{"formula": "TiCuAg", "sg": "P63/mmc", "xc": "HSE06", "polycrystalline longitudinal elastic wave velocity v_l [km/s]": 4.786, "polycrystalline shear wave velocity [km/s]": 2.364, "Debye temperature from elastic wave velocities [K]": 319.6}
{"formula": "NbTiSi4", "sg": "Amm2", "xc": "PBEsol", "polycrystalline longitudinal elastic wave velocity v_l [km/s]": 7.690, "polycrystalline shear wave velocity [km/s]": 4.556, "Debye temperature from elastic wave velocities [K]": 619.3}
{"formula": "Li4Ba2Ca2Sb3As", "sg": "Cm", "xc": "PBEsol", "remark": "doubtful: it relaxed to a cell whose proportions differ from the given one's by over 8%", "polycrystalline longitudinal elastic wave velocity v_l [km/s]": 4.188, "polycrystalline shear wave velocity [km/s]": 2.589, "Debye temperature from elastic wave velocities [K]": 287.2}
{"formula": "VMo2Co9", "sg": "P-3m1", "xc": "PBEsol", "polycrystalline longitudinal elastic wave velocity v_l [km/s]": 7.174, "polycrystalline shear wave velocity [km/s]": 4.074, "Debye temperature from elastic wave velocities [K]": 608.5}
{"formula": "In4AsP3", "sg": "Cm", "xc": "GFN1-xTB (tight binding)", "polycrystalline longitudinal elastic wave velocity v_l [km/s]": 4.409, "polycrystalline shear wave velocity [km/s]": 2.172, "Debye temperature from elastic wave velocities [K]": 242.1}
{"formula": "Nb6VPt", "sg": "Pm-3", "xc": "PET-OMat-S (machine-learned potential)", "polycrystalline longitudinal elastic wave velocity v_l [km/s]": 5.345, "polycrystalline shear wave velocity [km/s]": 2.694, "Debye temperature from elastic wave velocities [K]": 346.0}
{"formula": "Nb2FeMn", "sg": "Fm-3m", "xc": "HSEsol", "remark": "doubtful", "polycrystalline longitudinal elastic wave velocity v_l [km/s]": 5.023, "polycrystalline shear wave velocity [km/s]": 2.657, "Debye temperature from elastic wave velocities [K]": 353.1}
{"formula": "GaInNAs", "sg": "Pmn21", "xc": "PBEsol", "polycrystalline longitudinal elastic wave velocity v_l [km/s]": 5.049, "polycrystalline shear wave velocity [km/s]": 2.744, "Debye temperature from elastic wave velocities [K]": 343.9}
{"formula": "ordered CsK0.5Rb0.5Se0.5S0.5", "sg": "I212121", "xc": "PBEsol", "polycrystalline longitudinal elastic wave velocity v_l [km/s]": 2.641, "polycrystalline shear wave velocity [km/s]": 1.300, "Debye temperature from elastic wave velocities [K]": 125.4}
{"formula": "La2Ag3Cu", "sg": "Cm", "xc": "PBEsol", "polycrystalline longitudinal elastic wave velocity v_l [km/s]": 3.332, "polycrystalline shear wave velocity [km/s]": 1.406, "Debye temperature from elastic wave velocities [K]": 168.2}
{"formula": "AlZrTa", "sg": "Cmme", "xc": "PBEsol", "polycrystalline longitudinal elastic wave velocity v_l [km/s]": 4.285, "polycrystalline shear wave velocity [km/s]": 1.863, "Debye temperature from elastic wave velocities [K]": 236.6}
{"formula": "Hf2Zr4Ga3N3", "sg": "P1", "xc": "PBEsol", "polycrystalline longitudinal elastic wave velocity v_l [km/s]": 5.835, "polycrystalline shear wave velocity [km/s]": 3.436, "Debye temperature from elastic wave velocities [K]": 454.0}
{"formula": "Sr2NF", "sg": "Fd-3m", "xc": "HSE06", "polycrystalline longitudinal elastic wave velocity v_l [km/s]": 4.905, "polycrystalline shear wave velocity [km/s]": 2.858, "Debye temperature from elastic wave velocities [K]": 354.2}
{"formula": "Hf2TiFe6Sn3", "sg": "Immm", "xc": "PBEsol", "polycrystalline longitudinal elastic wave velocity v_l [km/s]": 5.733, "polycrystalline shear wave velocity [km/s]": 3.288, "Debye temperature from elastic wave velocities [K]": 451.0}
{"formula": "ordered PtSi1.5Ge0.5", "sg": "Pm", "xc": "PBEsol", "polycrystalline longitudinal elastic wave velocity v_l [km/s]": 5.126, "polycrystalline shear wave velocity [km/s]": 2.678, "Debye temperature from elastic wave velocities [K]": 352.9}
{"formula": "Mn2OsSi", "sg": "F-43m", "xc": "PET-OMat-S (machine-learned potential)", "remark": "not the ground state", "polycrystalline longitudinal elastic wave velocity v_l [km/s]": 6.153, "polycrystalline shear wave velocity [km/s]": 3.407, "Debye temperature from elastic wave velocities [K]": 490.7}